crystal & theory & Os spin moment [μB] \\
\hline
rutile-type OsO$_{2}$ & r2SCANh & 0.84 \\